YBi2Cu2O4Se2 (space group I4/mmm)
functional: r2SCAN
average volume of yttrium atoms by Bader partitioning: 12.0 Å^3
average volume of bismuth atoms by Bader partitioning: 20.4 Å^3
average volume of copper atoms by Bader partitioning: 12.9 Å^3
average volume of oxygen atoms by Bader partitioning: 13.4 Å^3
average volume of selenium atoms by Bader partitioning: 26.7 Å^3

Li2GaBO4 (space group I-4)
functional: r2SCAN
splitting of the top two valence bands: 0.24 eV

BaMo2O5(SeO3)2 (space group Cmc21)
functional: r2SCAN
principal EFG component Vzz at the Ba site: -9.64 ×10²¹ V/m²
(Vxx − Vyy)/Vzz at the Ba site: 0.79
Ba quadrupolar coupling magnitude: 55.0 MHz
position of the highest-frequency peak in the barium NQR spectrum: 30.2 MHz
principal EFG component Vzz at the Mo site: -6.27 ×10²¹ V/m²
(Vxx − Vyy)/Vzz at the Mo site: 0.33

CrNi3Sb4 (space group P-3m1)
functional: r2SCAN
hyperbolic spectral bandwidth Δ(ħω): 0.00 eV
mean imaginary dielectric constant ε₂ due to interband transitions at wavelengths of 800 to 2500 nm: 35